First-principles data

Ca3Hf3Sb2P4 [P-1, #2] | PBEsol | mean atomic volume: 22.3 A^3/atom
Sb2CrO2Te3 [I4/mmm, #139] | BEEF-vdW | mean atomic volume: 22.4 A^3/atom
CaPtPb2O6 [Cmmm, #65], at p = 7.5 GPa | HSE06 | mean atomic volume: 13.2 A^3/atom
MgY2Zn [Fm-3m, #225] | MACE-MPA-0 (machine-learned potential) | mean atomic volume: 25.1 A^3/atom
Cd3ZnSe4 [I-42m, #121] | HSE06 | mean atomic volume: 27.4 A^3/atom
Ba2OsBiO6 [R-3, #148], at p = 6 GPa | r²SCAN+rVV10 (remark: not the ground state) | mean atomic volume: 14.7 A^3/atom
BaCa3S4 [Cmmm, #65] | r²SCAN+rVV10 | mean atomic volume: 25.3 A^3/atom
Ag2HgSnSe2Te2 [Fmm2, #42] | LDA | mean atomic volume: 29.4 A^3/atom
Ac4Se3SCl4 [P-43m, #215] | r²SCAN | mean atomic volume: 31.0 A^3/atom
LuScTa2O8 [P2, #3] | MS-PBEl | mean atomic volume: 12.3 A^3/atom
titanium monofluoride [R-3m, #166], at p = 1.5 GPa | rVV10 | mean atomic volume: 13.1 A^3/atom
Mg2SnSe4 [I-42m, #121] | PBEsol | mean atomic volume: 28.2 A^3/atom